First-principles data

SrZr4N6 in Cmcm by r2SCAN -> n-type DOS effective mass 0.91 m_e, conduction band effective density of states Nc at 300 K 2.2e+19 per cm³, CB1–CB2 separation 0.00 eV, effective hole mass 1.4 m_e, density of states effective mass of holes 2.4 m_e, 300 K effective density of valence-band states NV 9.3e+19 per cm³